- α-cristobalite SiO2(101) with 4.9 single silanols per nm², band of the O-H stretch of hydrogen-bonded OH bonded to Si (one mode per cell) at the reacting site after the step O-MoOCl3* + NH3 → O-MoOCl2(NH2)* + HCl (earlier: MoOCl4 binds at O-H and loses Cl as HCl), 1.6 nm² cell: r²SCAN+rVV10 (remark: such values missed their lab check in r2SCAN+rVV10; the product may have lower forms) band position (harmonic approximation) 3461 cm-1, harmonic frequency of the deuterated isotopologue (D replacing H) 2522 cm-1
- a 6-atom Nb cluster on Si(111), with one CH3 on each top Si atom, lowest form found, unreacted with the surface: rev-vdW-DF2 (remark: the same calculation in r2SCAN+rVV10 missed its lab check; may include a change of the surface itself; rests on an intact structure that is metastable against reacting with the surface) ΔE per atom relative to bulk metal 2.79 eV, energy required to break up into separate 4- and 2-atom clusters on the surface 5.62 eV, energy required to break up into separate 3- and 3-atom clusters on the surface 6.28 eV
- initial complex formed between WBr5 and HCOOH in the gas phase before protolytic cleavage to W(HCOO)Br4 and HBr, total electron spin 1/2: r²SCAN-D4//ωB97X-D3(BJ) (remark: not checked against measurements; strong spin-orbit coupling is left out) relative enthalpy at 298 K (vs. separated reactants) -75.5 kJ mol⁻¹
- amorphous mixed oxide of indium, gallium and zinc in the atomic proportions 2:1:3, In atom (bonded to 5 O; 3.34 Å from the defect) at interstitial H (charge -1; as H on metal; nearest metals Zn at 1.7 Å, Ga at 1.8 Å, In at 2.6 Å, Ga at 3.0 Å and Zn at 3.0 Å): HSE06 on r²SCAN geometries (remark: such values missed their lab check, which had only other elements; a learned potential made the glass; usually not the lowest form at this charge) ¹¹⁵In quadrupole coupling C_Q (eQV_zz/h) 230 MHz
- a single Si adatom on Mg(0001): r²SCAN+rVV10 adatom–Mg bond length (shortest) at the lowest-barrier diffusion transition state 2.61 angstrom, adatom height at the transition state of the easiest hop, relative to the clean surface's outermost atom 1.78 angstrom, absolute value of the Hirshfeld-projected spin moment on the adatom, easiest-hop TS 0.00 μ_B
- a single W adatom on monolayer WSe2 under 1.5% of biaxial tension: rev-vdW-DF2 (remark: the same calculation in r2SCAN+rVV10 missed its lab check on metal adatoms; a closer site of lower spin may have been missed; the adatom is metastable, as it's lower once it enters or rearranges the surface) E_ads (vs. isolated atom, negative = bound) -1.414 eV
- Al(acac)(CH3)2* = Al(CH3)2* + acac* over Co(0001), acac: acetylacetonate: optB88-vdW//rev-vdW-DF2 (remark: the same calculation in rev-vdW-DF2 missed its lab check; a lower path, on which other bonds change too, may exist; only an estimate, as no saddle converged; further bonds break past the saddle) reaction barrier measured from the adsorbed reactant 1.44 eV, energy of the activated complex relative to the reactant in the gas phase 0.16 eV
- a shorted capacitor of polar (Pca21) Hf0.5Zr0.5O2 (001) between Mo(110) electrodes, 8 cation planes thick, ordered alloy, bcc Mo strained to fit the film, abrupt single-domain model, polarization counted from cubic fluorite, with V in place of all the outermost cations and 1/2 O added for each outermost cation at its top interface, polarized toward the top interface: r²SCAN+rVV10 (remark: not checked against measurements) normalized out-of-plane polarization P/P_bulk in the middle of the film 109 %
- polar orthorhombic (Pca21) ZrO2 with La on 6.25% of the cation sites, Sc on 6.25% of the cation sites and compensating vacancies on 3.12% of the O sites, stress-free, one quasi-random Zr28La2Sc2O62 cell: DFT-PBEsol (remark: not checked against measurements; a more distorted form of the stress-free polar phase is lower) unit-cell edge length a 5.270 angstrom, lattice constant b 5.076 angstrom, cell length c 5.127 angstrom
- substrate-free Hf0.5Zr0.5O2 film 8 cation layers thick, cut parallel to the (011) plane of the monoclinic P21/c crystal, alternating Hf and Zr planes, 1 NH3 adsorbed per 38 Å² cell on each surface: r²SCAN+rVV10 (remark: not checked against measurements; sensitive to the arrangement of H; the k-mesh can miss a band edge) electron affinity (E_vac − bulk EC), higher-E_vac face 1.89 eV, bulk-referenced electron affinity (lower-vacuum-level side) 1.86 eV
- polar orthorhombic HfO2 (space group Pca2_1) with 3.12% of the cations replaced by Y and 1.56% of the anions replaced by H, zero pressure, single Hf31YO63H SQS realization, lowest switching path found with all atoms free to move independently, 32 f.u.: r²SCAN+rVV10 (remark: not checked against measurements) ferroelectric switching barrier 61.5 meV per formula unit
- amorphous In-Zn-O with In:Zn = 1:1, In atom (bonded to 6 O at 2.07 to 2.62 Å), defect-free, melt-quenched sample 7: DFT-r2SCAN (remark: such values missed their lab check, which had only other elements; a learned potential made the glass) ¹¹⁵In quadrupole coupling C_Q (eQV_zz/h) 281 MHz, ηQ 0.36
- near-interface O vacancy in polar-face SiO2/4H-SiC interface model 3, 0.7 Å into the amorphous SiO2 from interface 1, the Si face, (0001), of 4H-SiC against SiO2, total charge 0, reaction: among the atoms of Si-Si + H2, a step that breaks H-H and forms Si-H and Si-H: DFT-HSE06 (remark: one path at one site in one model; a more direct path may be much lower; not checked against measurements) energy at the top of the minimum-energy path relative to the unreacted neutral site and isolated H2 1.27 eV
- hydroxylated β-Ga2O3 substrate, (010) face, OH site density 5.8 nm^-2 (terminal) and 5.8 nm^-2 (bridging), reaction O-H* + Sn(OMe)4 → O-Sn(OMe)3* + MeOH (first ligand exchange), surface cell area 1.37 nm²: r²SCAN+rVV10 (remark: not checked against measurements) reaction energy with both reactants and products at infinite separation -0.90 eV, energy of reaction from isolated reactants to isolated products, at the best site identified -2.99 eV, energy of reaction from isolated reactants to adsorbed products, before any product desorbs -2.38 eV, energy required to desorb the gaseous product 1.48 eV
- Ru(0001) (clean), band of the C-H stretch of CH bonded to two C and N (2 modes per cell) at the reacting site after the step SiH3(NiPr2) → SiH3* + NiPr2*, 1.0 nm² supercell: r²SCAN+rVV10 (remark: such values missed their lab check in r2SCAN+rVV10; the product may have lower forms) harmonic vibrational frequency of the band's lowest mode 2687 cm-1, ω_harm (highest mode of the band) 2692 cm-1
- rutile TiO2 in No. 136, Ru substituting for Ti (RuTi), charge -1, spin 1/2, about D2h symmetry, nucleus: Ti with 6 O at 1.94 to 2.01 Å, 3.57 Å from the atom with the most spin, mean of 4 alike: r²SCAN on HSE06 geometries (remark: not checked against measurements) ⁴⁷Ti quadrupolar coupling constant -18.8 MHz
- rupture of the Si–N linkage of SiF3–NHSiH3 (a molecular model of silicon nitride) by H3PO4 and H3O⁺ acting together in water, 3 additional explicit water molecules, 1 M preassociated etchant, associative pathway: ωB97M-V/SMD//B3LYP-D4 (remark: this method missed its lab check) Gibbs free energy of TS4 (Si–N cleavage and H transfer) relative to the separated reactants at 25 °C 21.7 kJ mol⁻¹, product-complex free energy at 25 °C, referenced to the free reactants -33.9 kJ mol⁻¹
- amorphous mixed oxide of indium, gallium and zinc in the atomic proportions 2:3:1, O atom (bonded to 1 In and 3 Ga; 3.88 Å from the defect) at an O vacancy (charge 0; the missing O was bonded to 1 In and 2 Ga; nearest metals Ga at 1.6 Å, In at 1.7 Å, Ga at 2.2 Å, Zn at 2.9 Å and In at 3.1 Å): DFT-r2SCAN (remark: not checked against measurements; a learned potential made the glass; with the core hole its sign may differ) initial-state O 1s binding energy relative to the average for oxygen in the defect-free film 0.29 eV, initial-state contribution to the O 1s binding energy shift, referenced to the same atom with no defect present 0.32 eV
- amorphous Ga-Zn-O with Ga:Zn = 2:1, Zn atom (bonded to 3 O; to 4 O without the defect; 2.36 Å from the defect) at interstitial H (charge -1; as H on metal; nearest metals Ga at 1.5 Å, Zn at 2.4 Å, Ga at 2.5 Å, Ga at 2.9 Å and Ga at 3.3 Å): DFT-r2SCAN (remark: not checked against measurements; a learned potential made the glass; usually not the lowest form at this charge; without the cell's charged background, about 0.2 eV higher per unit of positive charge; with the core hole its sign may differ) initial-state Zn 1s binding energy relative to the average for zinc in the defect-free film 0.68 eV, initial-state contribution to the Zn 1s binding energy shift, referenced to the same atom with no defect present 0.54 eV
- NbC in No. 225, additional atom of germanium, occupying a C site after displacing its C atom: DFT-r2SCAN QTAIM atomic charge q(Ge) -0.54 e, magnetic moment on the Ge atom 0 μ_B, relaxation volume ΔV_rel 21.7 Å^3, shortest Ge-C interatomic distance 1.93 angstrom, shortest Ge-Nb interatomic distance 2.48 angstrom
- oxygen interstitial defect in a-Ga-Zn-O, Ga/Zn = 1/2, site average: HSE06 + transition-state theory with r²SCAN prefactors (remark: a learned potential made the glass; not checked against measurements; it may sooner change its charge at most sites; a lower hop is often missed) decimal logarithm of the lowest-barrier hop rate per second for the O–O dimer bond shifting to another pair of O, charge 0, at 100 °C -7.2, decimal logarithm of the lowest-barrier hop rate per second for the O–O dimer bond shifting to another pair of O, charge 0, at 250 °C -1.4, decimal logarithm of the lowest-barrier hop rate per second for the O–O dimer bond shifting to another pair of O, charge 0, at 400 °C 1.8
- O vacancy with extra F near the Si(001)/SiO2 interface, model 3, 0.4 Å deep in a-SiO2, measured from interface 1: DFT-HSE06 (remark: one site in one model; not checked against measurements) Eb (>0 bound) vs. interstitial F at 5.2 Å in a-SiO2, EF = E_VBM(Si) 2.43 eV
- monoclinic HfO2, O-S pair (O_{i}–S_{O}), lowest-energy configuration for each charge state: DD-r²SCAN (remark: not checked against measurements) relaxation volume for q = -2, EF at the VBM 10.3 Å^3, relaxation volume in charge state -2 with the Fermi level at the conduction band minimum 7.8 Å^3, dE_f/dε_∥ ((001) biaxial strain, tension positive, charge state -2, EF = E_VBM) -196 meV/%, linear coefficient of E_f(ε) for uniaxial stress in the [100] direction, ε > 0 in tension, charge state -2, εF at the VBM -82 meV/%
- reaction TiF4* → TiF3* + F* on Al-terminated γ-TiAl(110) precovered with 6.6 C2H5 per nm², 1.37 nm² surface supercell: optB88-vdW//rev-vdW-DF2 (remark: the same calculation in rev-vdW-DF2 missed its lab check on clean surfaces' barriers; the surface itself rearranges; the layer rearranges into a higher form than its reference, and a lower one may exist; may include a further rebuilding of the surface) reaction barrier measured from the adsorbed reactant 0.16 eV, TS energy shift, covered minus clean surface, gas-referenced 1.54 eV
- As dangling bond (backed by one Al, one Ga and one In) with Se in place of the As near the interface of Al2O3 on As-terminated In0.5Ga0.5As(001), in the In0.5Ga0.5As layer, 0.8 Å from its lower arsenic-terminated (001) boundary with Al2O3 (interface 2): DFT-HSE06 (remark: one site in one model; the defect moves or rebonds away from this site; not checked against measurements) passivation reaction energy (negative if exothermic) exchanging atoms with trigonal Se and grey As (Fermi level at mid-gap of In0.5Ga0.5As) -0.93 eV
- Pt(111), with a quarter layer of O in fcc hollows (2×2), surface Pt atom (bonded to 9 Pt, and to N of the adsorbate; 1.1 Å below the adsorbate-free surface's top heavy atom) beside reacted pyridine (split into C5H4N (on O and Pt) and H (on Pt)), coverage 0.94 per nm²: r²SCAN ΔSCF on r²SCAN+rVV10 geometries (remark: its lab check passed, but had no case like this; other products may be lower) binding energy of the Pt 4f7/2 photoemission line (zero at the Fermi level, calibrated using one measured line) 71.32 eV, Pt 4f7/2 binding energy shift relative to the substrate peak 0.26 eV, initial-state contribution to the Pt 4f7/2 core-level shift relative to the substrate peak 0.11 eV, final-state term of ΔEB(Pt 4f7/2) relative to the substrate peak 0.15 eV
- a-InGaZnO4 with 6.9 OH/nm², reaction O-Zr(C5H5)(NMe2)2* + H2O → O-Zr(C5H5)(NMe2)(OH)* + HNMe2 (co-reactant's ligand exchange; following O-H* + ZrCp(NMe2)3 → O-Zr(C5H5)(NMe2)2* + HNMe2; the grafted Zr is bonded to two O of the surface), surface cell area 1.16 nm²: RPBE//r²SCAN+rVV10 (remark: not checked against measurements; one patch of a glass that a learned potential made) adsorption energy before reaction (negative if bound) -0.29 eV, reaction energy with both reactants and products at infinite separation 0.20 eV, energy of reaction from isolated reactants to isolated products, at the best site identified -0.89 eV, energy of reaction from isolated reactants to adsorbed products, before any product desorbs -0.35 eV, energy required to desorb the gaseous product 0.56 eV
- bare Mo(110), C atom (bonded to O and Co, and to 3 Mo of the surface; one of 2 alike) of intact adsorbed Co(CO)3(NO), coverage 0.89 per nm²: PBEsol ΔSCF on r²SCAN+rVV10 geometries (remark: not checked against measurements) C 1s BE shift (adsorbate-free surface WF added, ref. C bound to O and Co in Co(CO)3(NO) gas) -4.12 eV
- monoclinic ZrO2 in No. 14, H-Y pair (H_{i}–Y_{Zr}), charge 0, atom: Y with 7 O at 2.16 to 2.36 Å and 1 H at 2.73 Å, part of the defect: HSE06 ΔSCF on r²SCAN geometries (remark: such values missed their lab check, which had only other elements) ΔEB(Y 3d) relative to Y_Zr (q = -1) 0.39 eV
- AlN(0001) surface with NH2 on 75 % of the outermost Al atoms and NH3 on the remaining 25 %, one impact of a neutral 25 eV Ar atom, normal incidence (θ = 0°), target point 0.1 Å from the highest Al atom, passing 0.75 Å from H 0.6 Å above the top and 0.90 Å from H 0.5 Å above the top, slab held at 0 K, depth below the uppermost host atom (negative values above it): r²SCAN molecular dynamics (remark: one trajectory, not a mean) depth of the incident particle at 1.2 fs -3.45 angstrom, depth of the incident particle at 7.1 fs -2.80 angstrom, depth of the incident particle at 13 fs -2.16 angstrom, depth of the incident particle at 20.3 fs -1.47 angstrom, depth of the incident particle at 32.4 fs -0.86 angstrom, depth of the incident particle at 56.9 fs -0.47 angstrom
- Ir(111) (clean), band of the bend of CH bonded to two C and Co (the 6th highest in wavenumber of 6 such; 4 modes per cell) at the reacting site after the step CoCp(CO)2 → Co(C5H5)(CO)* + CO*, 1.0 nm² supercell: DFT-PBEsol (remark: not checked against measurements; the product may have lower forms) integrated IR absorption intensity per cell, polarised along the surface normal 28 km/mol
- Cu2Al3 in No. 164, unsupported 0.2-nm-thick nanosheet with (11-20) faces, made, 1 monolayer, 300 K, transport along [1-100]: RPBE on rescaled r²SCAN geometries (remark: not checked against measurements) width-normalized ballistic conductance 2.54 G₀/nm, ballistic Landauer conductance per cross-sectional area G/A 0.941 ×10¹⁵ S/m², area-normalized ballistic conductance relative to bulk 1.52, σ/σ_bulk (same constant τ) 1.15